Computed values

r²SCAN+rVV10 run on Cl/Si(100)-(2×1) with Cl-Si-Si-Cl dimers, etch step (*Si)2(*SiCl)SiCl + ClF3(g) → (*Si)2SiClF + *SiCl(ClF2) (ClF3 breaking the Si-Si dimer bond), simulation box with 1.18 nm² in-plane area (remark: not checked against measurements) finished: energy of adsorption before reaction (negative = favourable) = -0.29 eV, ΔE_rxn from isolated reactants to product = -1.55 eV, ΔE_rxn (separated reactants → product, best site found) = -3.81 eV
r²SCAN+rVV10 run on β-Si3N4(0001) with 6.0 NH2 and 6.0 NH per nm², reaction N-H* + Ti(C5Me5)(OMe)3 → N-Ti(C5Me5)(OMe)2* + MeOH (first ligand exchange), 1.50 nm² cell (remark: not checked against measurements) finished: pre-reaction adsorption energy (negative = energetically favorable) = -0.93 eV, net energy change from isolated reactants to isolated products = 0.12 eV, ΔE_rxn from separated reactants to products still adsorbed on the surface = -0.39 eV, energy cost of releasing the product molecule from the surface into the gas phase = 0.51 eV